Calculated properties

Ca3Pd2Zn2As4 [P-3m1] by DFT-r2SCAN -> Zn-site V_zz 0.10 ×10²¹ V/m², Zn-site field-gradient asymmetry parameter 0.00, magnitude of e²qQ/h at the Zn site 0.305 MHz, highest-frequency Zn NQR line 0.091 MHz